## W<sub>2</sub>MoS<sub>6</sub> (No. 8), atomically thin sheet, 2 layers
PBE+D3(BJ) results
average nearest-neighbor distance: 2.404 Å
thickness d from the bottommost to the topmost atom: 9.197 Å
mean layer spacing: 6.050 Å

## hexagonal tungsten silicide(11-20), 10.0 Å film
DFT-PBE results
average nearest-neighbor distance: 2.540 Å
slab thickness d between the centres of the outermost atoms: 9.445 Å
separation of the closest pair of atoms: 2.467 Å

## CoSi2, (111) film, about 9 Å thick, with Ti for the outermost Si
DFT-PBEsol results
average nearest-neighbor distance: 2.294 Å
thickness d from the bottommost to the topmost atom: 7.868 Å
shortest interatomic distance between a substituted site and the remainder of the film: 2.364 Å

## NbMoS<sub>4</sub> (No. 8), atomically thin sheet, 1 layer
PBE+D3(BJ) results
average nearest-neighbor distance: 2.422 Å
thickness d from the bottommost to the topmost atom: 3.140 Å
lattice parameter a: 3.243 Å
b: 5.623 Å

## BaCuCoAs2 (I-4m2), (100) surface, 4.1 Å film
DFT-PBE results
average nearest-neighbor distance: 2.476 Å
slab thickness d between the centres of the outermost atoms: 4.094 Å
separation of the closest pair of atoms: 2.267 Å

## Ba<sub>2</sub>SnPbO<sub>6</sub>(100) (No. 87), 8.9 Å film
DFT-r2SCAN results
average nearest-neighbor distance: 2.154 Å
slab thickness d between the centres of the outermost atoms: 8.315 Å
separation of the closest pair of atoms: 1.945 Å

## Rh<sub>2</sub>S<sub>3</sub> (dirhodium trisulfide) (No. 167), (0001) facet, 7.9 Å film
DFT-PBE results
average nearest-neighbor distance: 2.286 Å
slab thickness d between the centres of the outermost atoms: 6.605 Å
separation of the closest pair of atoms: 2.208 Å

## Ti<sub>2</sub>CrN<sub>3</sub>(001) (No. 71), 8.8 Å film
DFT-PBEsol results
average nearest-neighbor distance: 2.013 Å
slab thickness d between the centres of the outermost atoms: 7.302 Å
separation of the closest pair of atoms: 1.966 Å

## GeSiN<sub>2</sub>O(001) (No. 4), 9.6 Å film
DFT-PBEsol results
average nearest-neighbor distance: 1.701 Å
slab thickness d between the centres of the outermost atoms: 7.949 Å
separation of the closest pair of atoms: 1.663 Å

## SrAgAs (P63/mmc), (11-20) surface, 8.9 Å film
DFT (LDA) results
average nearest-neighbor distance: 2.704 Å
slab thickness d between the centres of the outermost atoms: 6.738 Å
separation of the closest pair of atoms: 2.484 Å

## ZrNiGe<sub>2</sub>(100) (No. 31), 7.9 Å film
DFT-PBE results
average nearest-neighbor distance: 2.500 Å
slab thickness d between the centres of the outermost atoms: 6.169 Å
separation of the closest pair of atoms: 2.342 Å

## L12 Fe<sub>3</sub>Pt(111), 6.5 Å film
DFT-PBE results
average nearest-neighbor distance: 2.627 Å
slab thickness d between the centres of the outermost atoms: 4.338 Å
separation of the closest pair of atoms: 2.612 Å

## Pb2SnTiO6 (I4/m), (100) surface, 8.5 Å film
DFT-PBE results
average nearest-neighbor distance: 2.057 Å
slab thickness d between the centres of the outermost atoms: 8.039 Å
separation of the closest pair of atoms: 1.743 Å

## CaCd2P2 (P-3m1), (11-20) surface, 8.6 Å film
DFT-r2SCAN results
average nearest-neighbor distance: 2.659 Å
slab thickness d between the centres of the outermost atoms: 6.630 Å
separation of the closest pair of atoms: 2.589 Å

## InGaSe<sub>2</sub> (No. 8), atomically thin sheet, 1 layer
PBE+D3(BJ) results
average nearest-neighbor distance: 2.514 Å
thickness d from the bottommost to the topmost atom: 5.156 Å
lattice parameter a: 3.881 Å
b: 6.743 Å

## Hg<sub>2</sub>Zn<sub>3</sub>S<sub>4</sub>Se(11-20) (No. 160), 4.0 Å film
DFT-r2SCAN results
average nearest-neighbor distance: 2.317 Å
slab thickness d between the centres of the outermost atoms: 2.558 Å
separation of the closest pair of atoms: 2.247 Å